RPBE//rev-vdW-DF2 run on HI adsorbed on Ru(0001) precovered with 1.3 hfac per nm², 1.59 nm² cell, hfac: hexafluoroacetylacetonate (remark: the same calculation in rev-vdW-DF2 missed its lab check on clean surfaces) finished: adsorption energy (negative if bound) = -0.25 eV
rev-vdW-DF2 run on CpH adsorbed on Rh(100) (remark: this method missed its lab check) finished: adsorption energy (negative if bound) = -2.64 eV, formation energy (against CH4(g) and H2(g)) = 3.36 eV
r2SCAN+rVV10 run on SiMe3Cl adsorbed on InP(100)-(2×2), ending in P dimers with one H each, coverage 0.72 per nm², intact (remark: not checked against measurements) finished: adsorption energy (negative if bound) = -0.55 eV
RPBE-D3//r2SCAN+rVV10 run on adsorbed W(CO)₆ on fluorinated bixbyite-phase Y₂O₃(111) with a bridging F density of 3.1 nm⁻², coverage 0.52 per nm², intact (remark: not checked against measurements) finished: adsorption energy (negative if bound) = -0.35 eV
rev-vdW-DF2//r2SCAN+rVV10 run on MeOH adsorbed on Si(111), with one F on each top Si atom, coverage 0.87 per nm², intact (remark: not checked against measurements; an idealized termination) finished: adsorption energy (negative if bound) = -0.30 eV
RPBE//rev-vdW-DF2 run on SiH₂Cl₂_ad on the Si termination of tetragonal WSi₂(112) already bearing Cl adatoms at an areal density of 8.0 nm⁻², 1.24 nm² cell (remark: the same calculation in rev-vdW-DF2 missed its lab check on clean surfaces; the surface itself rearranges; the layer rearranges into a lower form than its reference; the layer has a lower arrangement that the search missed; may include a further rebuilding of the surface) finished: adsorption energy (negative if bound) = 0.22 eV, change in adsorption energy from the clean surface (positive if weaker) = 0.04 eV
ωB97M-V//r2SCAN+rVV10 run on SiH2I2 adsorbed on a free monolayer of WS2, coverage 0.72 per nm², intact (remark: not checked against measurements) finished: adsorption energy (negative if bound) = -0.54 eV
rev-vdW-DF2 run on adsorbed SiH₂Cl₂ on the silicon-terminated (111) surface of NiSi₂ already bearing 5.2 CH₂CHCH₂ per square nanometer, 1.15 nm² cell (remark: this method missed its lab check on clean surfaces; the surface itself rearranges; the layer has a lower arrangement that the search missed; the search may have missed a lower arrangement of the layer) finished: adsorption energy (negative if bound) = -0.38 eV, change in adsorption energy from the clean surface (positive if weaker) = -0.02 eV
r2SCAN+rVV10 run on Ti(NMe2)4 adsorbed on bare θ-TaN(0001), ending in Ta, coverage 1.12 per nm², intact (remark: this method missed its lab check; the program warned about an electronic state; the surface is metastable, as it has a lower form; at best metastable, as a reacted form is lower in r2SCAN+rVV10) finished: adsorption energy (negative if bound) = -3.83 eV
RPBE-D3//r2SCAN+rVV10 run on iPrOH adsorbed on bare monoclinic HfO2(001), coverage 0.95 per nm², intact (remark: the surface is metastable, as it has a lower form; at best metastable, as a reacted form is lower in r2SCAN+rVV10; a bond of the surface opens) finished: adsorption energy (negative if bound) = -1.80 eV
r2SCAN+rVV10//rev-vdW-DF2 run on MoO₂I/Mo(111) (remark: the same calculation in rev-vdW-DF2 missed its lab check; a pose with a barely broken bond is lower; some starts fell apart, so it may be short-lived) finished: adsorption energy (negative if bound) = -7.62 eV, formation energy (against Mo(s), HI(g), H2O(g) and H2(g)) = -5.72 eV
RPBE-D3//r2SCAN+rVV10 run on BF₃ adsorbed on bare bixbyite-structured In₂O₃(111), coverage 0.56 per nm², intact (remark: not checked against measurements) finished: adsorption energy (negative if bound) = -1.37 eV
rev-vdW-DF2//r2SCAN+rVV10 run on HfCp(NMe2)3 adsorbed on GaN(0001), with NH2 on three in four of the top Ga atoms and NH3 on the rest, coverage 0.95 per nm², intact (remark: not checked against measurements; the slab has an unscreened polarization field) finished: adsorption energy (negative if bound) = -0.64 eV
rev-vdW-DF2 run on Al(CH3CH(CH2)CH3)2(dmap) adsorbed on Al/Cu-terminated θ-CuAl2(101), dmap: 1-dimethylamino-2-propoxide (remark: this method missed its lab check) finished: adsorption energy (negative if bound) = -1.69 eV, formation energy (against Al(s), CH4(g), H2O(g), NH3(g) and H2(g)) = 6.39 eV
ωB97M-V//r2SCAN+rVV10 run on CH₄ adsorbed on bare rutile-phase GeO₂(110), coverage 0.93 per nm², intact (remark: depends on the slab's thickness) finished: adsorption energy (negative if bound) = -0.33 eV
optB88-vdW//rev-vdW-DF2 run on CH₂CNH on the Al-terminated (100) surface of NiAl (remark: the same calculation in rev-vdW-DF2 missed its lab check) finished: adsorption energy (negative if bound) = -3.46 eV, formation energy (against CH4(g), NH3(g) and H2(g)) = 0.77 eV
r2SCAN+rVV10 run on CHF3 adsorbed on Si0.5Ge0.5(100), with OH on each dimer's Si and H on its Ge, on alternate sides of the row, coverage 0.82 per nm², intact (remark: not checked against measurements; one random arrangement of the alloy) finished: adsorption energy (negative if bound) = -0.37 eV
optB88-vdW//rev-vdW-DF2 run on CoH(PF3)4 adsorbed on Co/Si-terminated CoSi(100) precovered with 2.6 N(CH3)2 per nm², 1.56 nm² cell (remark: the same calculation in rev-vdW-DF2 missed its lab check on clean surfaces; it may split as it lands) finished: adsorption energy (negative if bound) = -0.76 eV, change in adsorption energy from the clean surface (positive if weaker) = 0.19 eV
rev-vdW-DF2 run on adsorbed SiBr₃N(CH₃)₂ on ZrSi₂(021) (axes c < a < b) with Si termination (remark: this method missed its lab check) finished: adsorption energy (negative if bound) = -0.77 eV, formation energy (against CH4(g), NH3(g), SiH4(g), HBr(g) and H2(g)) = -1.72 eV
rev-vdW-DF2 run on SiH3CH3 adsorbed on Ru/Si-terminated CsCl-type RuSi(110) precovered with 2.1 tmm per nm², 0.97 nm² cell, tmm: trimethylenemethane (remark: this method missed its lab check on clean surfaces; it may split as it lands) finished: adsorption energy (negative if bound) = -1.53 eV, change in adsorption energy from the clean surface (positive if weaker) = 0.12 eV
ωB97M-V//r2SCAN+rVV10 run on BF₃ adsorbate on the (110) face of chlorinated rutile TiO₂, 2.6 terminal Cl/nm² and 2.6 bridging Cl/nm², coverage 0.87 per nm², intact (remark: not checked against measurements; depends on the slab's thickness) finished: adsorption energy (negative if bound) = -0.86 eV
r2SCAN+rVV10//rev-vdW-DF2 run on Ir(MeCp)(cod) adsorbed on Ir(111) precovered with 3.7 NH per nm², 1.61 nm² cell, cod: 1,5-cyclooctadiene (remark: the same calculation in rev-vdW-DF2 missed its lab check on clean surfaces; the layer has a lower arrangement that the search missed; the search may have missed a lower arrangement of the layer) finished: adsorption energy (negative if bound) = -1.32 eV
optB88-vdW//rev-vdW-DF2 run on CH₃Cl surface species on tetragonal MoSi₂(110) with Mo and Si in the outermost layer (remark: the same calculation in rev-vdW-DF2 missed its lab check) finished: adsorption energy (negative if bound) = -0.76 eV, formation energy (against CH4(g), HCl(g) and H2(g)) = 0.07 eV
HSE06-D3//r2SCAN+rVV10 run on CoCp(CO)2 adsorbed on a free monolayer of h-BN, coverage 0.74 per nm², intact (remark: not checked against measurements) finished: adsorption energy (negative if bound) = -0.53 eV
r2SCAN+rVV10//rev-vdW-DF2 run on atomic I adsorbed on Al/Rh-terminated RhAl(110) precovered with 8.9 O per nm², 1.01 nm² cell (remark: the same calculation in rev-vdW-DF2 missed its lab check on clean surfaces; the surface itself rearranges; may include a further rebuilding of the surface) finished: adsorption energy (negative if bound) = -2.70 eV, change in adsorption energy from the clean surface (positive if weaker) = 0.57 eV
rev-vdW-DF2 run on adsorbed H₂ on CoAl(110) (mixed Al/Co termination, Al precoverage 14.3 nm⁻²), 0.91 nm² cell (remark: this method missed its lab check on clean surfaces; an adsorbed state may be short-lived) finished: adsorption energy (negative if bound) = -0.06 eV
vdW-DF2 run on CHF₃ adsorbed on bare Ti-terminated TiN(111), coverage 1.08 per nm², intact (remark: the same calculation in r2SCAN+rVV10 missed its lab check) finished: adsorption energy (negative if bound) = -0.17 eV
ωB97M-V//r2SCAN+rVV10 run on GaEt3 adsorbed on amorphous Al2O3 with 7.2 F per nm², coverage 0.90 per nm², intact (remark: not checked against measurements; one small patch, and a learned potential made the glass; the surface is metastable, as it has a lower form; a bond of the surface opens) finished: adsorption energy (negative if bound) = -1.13 eV
ωB97M-V//r2SCAN+rVV10 run on InMe3 adsorbed on bare tetragonal SrTiO3(001), SrO-ended, coverage 0.83 per nm², intact (remark: not checked against measurements; the real surface's reconstruction is left out) finished: adsorption energy (negative if bound) = -2.22 eV
ωB97M-V//r2SCAN+rVV10 run on O₃ adsorbed at the bare (110) facet of InAs, coverage 0.64 per nm², intact (remark: the same calculation in r2SCAN+rVV10 missed its lab check; at best metastable, as a reacted form is lower in r2SCAN+rVV10; a bond of the surface opens) finished: adsorption energy (negative if bound) = -2.50 eV
rev-vdW-DF2 run on SiF₄(ads) on clean Al(111), coverage 0.91 per nm², intact (remark: the same calculation in r2SCAN+rVV10 missed its lab check) finished: adsorption energy (negative if bound) = -0.19 eV
HSE06-D3//r2SCAN+rVV10 run on CH₄/diamond(111) with 1 ML of H atop the surface C atoms, coverage 1.14 per nm², intact (remark: not checked against measurements) finished: adsorption energy (negative if bound) = -0.13 eV